Calculated properties

Task: estimate the LDA result for ordered PtNiGe0.5Si1.5 (space group Pm) (remark: doubtful: it includes the strain energy of another functional's geometry).
Answer: energy of formation -0.57 eV/atom

Q: What does PBE give for RbCuVN2 (space group P-4m2)?
A: The net moment is 0.19 μB/atom.

Task: estimate the LDA result for FeNiSSe (space group Pmm2) (remark: doubtful: it includes the strain energy of another functional's geometry).
Answer: energy of formation -0.41 eV/atom

Q: What does PBE give for Fe12Lu2P7 (space group P-6)?
A: The volume is 11.8 Å³/atom.

Task: estimate the PET-MAD-S 1.6 (machine-learned potential) result for InGaSb2 (space group Pmmn) (at 6 GPa).
Answer: volume 23.8 Å³/atom

Q: What does PET-MAD-S 1.6 (machine-learned potential) give for ordered SnS1.75Se0.25 (space group R3m)?
A: The lowest optical phonon at the zone centre (negative if imaginary) is 61.72 cm⁻¹.

Q: What does PET-OMat-S (machine-learned potential) give for Ni4WTi (space group F-43m)?
A: The lowest optical phonon at the zone centre (negative if imaginary) is 68.74 cm⁻¹.

Q: What does PET-OMAD-S+D3(BJ) (machine-learned potential) give for ordered In0.25Ga0.5Al0.25As (space group P-4m2) (-1.2% [100] uniaxial strain) (remark: without LO-TO splitting)?
A: The top optical phonon is 376 cm-1.

Q: What does PET-OMat-S (machine-learned potential) give for TiNi2Cu (space group Fm-3m) (remark: without LO-TO splitting)?
A: The top optical phonon is 253 cm-1.

Q: What does PBEsol give for MnCrPSb (space group P3m1) (with the lattice vectors of CrMnPAs)?
A: The density of states within about 0.2 eV of the Fermi level is 0.891 states/eV per atom, the mean Fermi velocity is 2.582 10⁵ m/s, the spin polarisation near the Fermi level is -15.30 % and the largest spin moment on one atom is 1.706 μB.

Q: What does PBE give for ordered In0.5Ga0.5P0.5As0.5 (space group Cm) (biaxial ε_∥ = +3%, (001) plane)?
A: The longest distance from In to its first shell of neighbours is 2.695 Å and the strain normal to the (001) plane is -2.217 %.

Task: estimate the HSE06@PBE result for ordered W0.5Mo0.5S0.75Se1.25 (space group P3m1) (external pressure of 8 GPa).
Answer: computed smallest direct gap 2.101 eV